At the LAK on r²SCAN geometries level, an O atom (bonded to 1 In and 2 Ga; 2.63 Å from the defect) at an O vacancy (charge 0; the missing O was bonded to 1 In and 2 Ga; nearest metals Ga at 1.5 Å, In at 1.9 Å, Ga at 2.4 Å, Ga at 2.7 Å and Ga at 3.5 Å) in amorphous In-Ga oxide (In:Ga = 3:1) (remark: such values missed their lab check; a learned potential made the glass) shows a quadrupole coupling C_Q of ¹⁷O of 4.73 MHz.

According to transition-state theory on optB88-vdW//r²SCAN+rVV10, the reaction [C4H9S]* + Mo(C6H6)2 → [C4H9S]Mo(C6H6)* + C6H6 at a full inhibitor layer of butanethiol (bound by BuSH → C4H9S* + ½ H2; 5.9 per nm²) on Mo (110), bare (1.54 nm² periodic slab, gas held at 10 Pa) (remark: not checked against measurements; a structure isn't fully relaxed; from a constrained structure, not a true saddle; with estimated vibrations) has a log10 of the rate constant of the reaction from the adsorbed state in s⁻¹ (250 °C) of -52.9.

At the scalar-relativistic LDA level, an isolated pair of neutral S and Ga atoms (lowest electronic state found, relative to the separate atoms) (remark: not checked against measurements) shows an interaction energy (0.5 Å apart) of 964.7 eV, an interaction energy (0.6 Å apart) of 534.6 eV, an interaction energy (0.7 Å apart) of 298.2 eV, an interaction energy (0.8 Å apart) of 175.0 eV, an interaction energy (0.9 Å apart) of 107.9 eV and an interaction energy (1 Å apart) of 68.51 eV.

At the ωB97M-V/SMD//B3LYP-D4 with no outer waters level, the [Ru(C₆H₅O₇)(OH)(H₂O)₂]⁻ anion in water (octahedral, doublet, ligand bound by 1 alcohol O and 2 carboxyl O, protonated at carboxyl O; ligand, in any protonation state: citrate) shows a HOMO energy of -8.427 eV, a LUMO energy (may be a diffuse state) of 0.094 eV, a continuum solvation energy of -361.5 kJ/mol and a dipole moment (about the center of mass) of 15.68 D.

According to r²SCAN+rVV10, B₂H₆/a-SiO₂ with 4.1 surface OH groups per nm² (non-dissociative adsorption, θ = 0.69 nm⁻²) (remark: one small patch, and a learned potential made the glass; the surface is metastable, as it has a lower form) has a deformation energy of the surface of 0.01 eV, a deformation energy of the adsorbate of 0.01 eV, an interaction energy of the deformed adsorbate and surface of -0.41 eV and a nonlocal dispersion term of the adsorption energy of -0.20 eV.

According to r²SCAN+rVV10, MoF₆ adsorbate on OH/NH-terminated β-Si₃N₄(0001) (6.0 OH nm⁻², 6.0 NH nm⁻²) (non-dissociative adsorption, θ = 0.67 nm⁻²) (remark: the surface is metastable, as it has a lower form; a bond of the surface opens) has a net Bader charge on the adsorbate of -0.42 e and a vacuum level shift on adsorption of 0.46 eV.

According to r²SCAN, an O atom (bonded to 1 Ga and 2 Zn; 3.32 Å from the defect) at an O vacancy (charge +2; the missing O was bonded to 1 Ga and 2 Zn; nearest metals Zn at 2.0 Å, Ga at 2.1 Å, Zn at 2.3 Å, In at 3.5 Å and Ga at 3.6 Å) in non-crystalline In–Ga–Zn oxide with [In]:[Ga]:[Zn] = 4:2:3 (remark: not checked against measurements; a learned potential made the glass; without the cell's charged background, about 0.2 eV higher per unit of positive charge; with the core hole its sign may differ) has an initial-state O 1s binding-energy shift (relative to its element's mean in the defect-free film) of 0.10 eV and an initial-state O 1s binding-energy shift (relative to the same atom without the defect) of 0.03 eV.

At the DD-r²SCAN level, a Ge interstitial defect (Geᵢ) in silicon (spin state with total moment 1 μB for defect charge +1 and 0 μB for defect charge 0, metastable form of the defect at charge 0) (remark: one charge is never the lowest (negative U); such values missed their lab check) shows a vertical photoionization energy (electron release from charge 0) of 0.86 eV and a vertical emission energy if radiative (hole capture at charge 0) of 0.29 eV.

According to LAK on r²SCAN geometries, an O atom (bonded to 3 In and 1 Zn; 2.88 Å from the defect) at an O vacancy (charge +2; the missing O was bonded to 1 In, 1 Ga and 1 Zn; nearest metals In at 2.6 Å, Zn at 2.7 Å, Zn at 2.8 Å, Ga at 2.9 Å and In at 3.1 Å) in non-crystalline InGaZnO₄ formed by cooling at 270 kelvin per picosecond (remark: such values missed their lab check; a learned potential made the glass; includes a lasting rearrangement of the glass) has a quadrupole coupling C_Q of ¹⁷O of 1.99 MHz.

According to HSE06 on r²SCAN+rVV10 geometries, a free-standing (011) film of 8 cation layers cut from polar orthorhombic (Pca21) HfO2 (polar axis c, at +3% biaxial strain, bare, faces named by its polarization as cut) (remark: not checked against measurements; the film left that phase as it relaxed, and what it became depends on the search; the k-mesh can miss a band edge) has an ionisation energy (polarization's positive face) of 6.99 eV, an ionisation energy (polarization's negative face) of 6.98 eV, an electron affinity (polarization's positive face) of 1.55 eV, an electron affinity (polarization's negative face) of 1.55 eV and a computed band gap (counting any surface states) of 5.43 eV.

According to GGA-PBEsol, TaPd₂ (space group No. 71) (r2SCAN-relaxed structure, a < b < c) has a ballistic conductance per area (across the (111) plane) of 0.901 ×10¹⁵ S/m².

According to HSE, a Sb-on-N substitution (Sb_N) in gallium nitride (charge +1, spin 1/2, about C1 symmetry, nucleus: Sb with 4 Ga at 2.40 to 2.48 Å, part of the defect and with the most spin) has a quadrupole coupling eQVzz/h of ¹²¹Sb of -739 MHz, a field-gradient asymmetry η of 0.02, a net spin on the atom (in its Voronoi cell) of 0.394 electrons, a net s spin on the atom (in its PAW sphere) of 0.003 electrons, a net p spin on the atom (in its PAW sphere) of 0.295 electrons and a net d spin on the atom (in its PAW sphere) of 0.003 electrons.

According to r²SCAN, a regular Si-Si bond with added F near the interface of nitrided SiO2 on Si(001) (1.2 Å into the Si from interface 1) (remark: one site in one model; not checked against measurements) has a binding energy (positive if bound) relative to a free F atom (Fermi level at the VBM of Si) of 4.69 eV, a binding energy (positive if bound) relative to a free F atom (Fermi level at mid-gap of Si) of 4.31 eV and a binding energy (positive if bound) relative to a free F atom (Fermi level at the CBM of Si) of 4.25 eV.

According to r²SCAN, W substituting for Al at the Σ3 (112)[1-10] symmetric tilt grain boundary in RuAl with the CsCl structure (preferred segregation site, areal solute density 1/0.87 nm⁻²) (remark: the host has moments that may be an artifact) has a shortest W-Ru distance from the solute of 2.53 Å, a shortest W-Al distance from the solute of 3.02 Å, a Bader charge of the W solute of 0.86 e and a Voronoi volume of the W solute of 13.9 Å³.

According to RPBE + Boltzmann transport, B20 cobalt monosilicide (space group No. 198) (remark: the same calculation in r2SCAN missed its lab check) has a phonon-limited resistivity at 295 K of 70.5 μΩ cm, a phonon-limited resistivity at 373 K of 77.5 μΩ cm and a phonon-limited resistivity at 673 K of 102 μΩ cm.

According to ωB97M-V//ωB97X-D3(BJ), gaseous NbCl4⁻ (triplet, anion of: niobium tetrachloride) (remark: the singlet is spin-contaminated, so the true gap is probably about twice this) has an electronic energy of the singlet relative to the triplet of 0.32 eV.

At the transition-state theory on optB88-vdW//r²SCAN+rVV10 level, the reaction O-H* + MoCl5 → O-MoCl4* + HCl at a full inhibitor layer of bis(dimethylamino)dimethylsilane (bound by SiMe2(NMe2)2 + H* → SiC4H12N* + C2H7N; 1.8 per nm²), less one molecule per cell, on a-Al₂O₃ with an OH site density of 7.2 sites/nm² (1.11 nm² periodic slab, gas held at 10 Pa) (remark: not checked against measurements; one patch of a glass that a learned potential made; the slab has a lower form; with estimated vibrations) shows a Arrhenius activation energy of the reaction from the adsorbed state (400 °C) of 0.55 eV, a log10 of the rate constant of the reaction from the adsorbed state in s⁻¹ (400 °C) of 9.1, a log10 of the reverse rate constant in s⁻¹ (400 °C) of 8.5 and a log10 of the reaction probability per collision (400 °C) of 0.0.

At the r²SCAN-D4/SMD//B3LYP-D4 with no outer waters level, the reaction of [Cu(H₂O)₆]²⁺ with CHO₂⁻ in water to give [Cu(CHO₂)(H₂O)₅]⁺ and H₂O (ligand, in any protonation state: formate) (remark: the same calculation in ωB97M-V/SMD missed its lab check; the method's mean absolute error on like measurements is 8.8 log units) shows a log10 of the binding constant at 25 °C of 10.4.

At the HSE06-D3(BJ)//r²SCAN+rVV10 level, the reaction O-H* + Ru(EtCp)2 → O-Ru(EtCp)* + EtCpH (Ru(EtCp)2 = bis(ethylcyclopentadienyl)ruthenium) at a full inhibitor layer of bis(dimethylamino)dimethylsilane (bound by SiMe2(NMe2)2 + 2 H* → SiC4H13N* + C2H7N; 2.0 per nm²), less one molecule per cell, on OH-terminated a-WO₃ (4.1 OH/nm²) as a model for tungsten native oxide (1.46 nm² surface unit cell) (remark: not checked against measurements; one patch of a glass that a learned potential made) shows a reaction energy (from the separated reactants to the adsorbed products) of 0.74 eV and a reaction energy (from the separated reactants to the separated products) of 0.97 eV.

According to harmonic transition-state theory on optB88-vdW//rev-vdW-DF2, the reaction RuH(PF2)(PF3)* → RuH(PF2)* + PF3* on Ru(0001) (remark: the same calculation in rev-vdW-DF2 missed its lab check on barriers; an earlier saddle may be higher) has a log10 of the forward rate constant in s⁻¹ (200 °C) of 8.3, a log10 of the forward rate constant in s⁻¹ (300 °C) of 9.1, a log10 of the forward rate constant in s⁻¹ (400 °C) of 9.7 and a log10 of the backward rate constant in s⁻¹ (300 °C, per site at unit coverages) of 7.4.

According to ωB97M-V/SMD//B3LYP-D4, HF₂⁻-mediated Si–O bond breaking with NH₄⁺ participation in the SiO₂ model compound Si(OSiH₃)F₂-OSiH₃ in water (microsolvated by 3 additional H2O, c(preassociated etchant) = 1 mol/L, associative path) (remark: this method missed its lab check) has a Gibbs energy of the product complex relative to the separated reactants (25 °C) of -6.6 kJ/mol.

At the r²SCAN ΔSCF on r²SCAN+rVV10 geometries level, a C atom (bonded to 2 O and C, and to Si of the surface) of intact adsorbed CF3COOH on bare (010) surface of NiSi (space group Pnma, b < a and b < c) (θ = 0.89 nm⁻²) (remark: its lab check passed, but had no case like this; the thin slab distorts; the surface is metastable, as it has a lower form; at best metastable, as a reacted form is lower) shows a core-level C 1s binding energy (from the Fermi level, calibrated to one measured line) of 287.30 eV.

At the r²SCAN+rVV10 level, TaCl₅ on an otherwise clean Cu(111) surface (non-dissociative adsorption, θ = 1.14 nm⁻²) shows a net Bader charge on the adsorbate of -0.55 e and a work function change on adsorption of 0.38 eV.

At the r²SCAN+rVV10 level, monoclinic (P21/c) ZrO2 with La on 6.25% of the cation sites and Mo on 3.12% of the cation sites (stress-free, one quasi-random Zr29La2MoO64 cell) shows a density of 5.889 g/cm³ and an effective polar phonon frequency of 331 cm-1.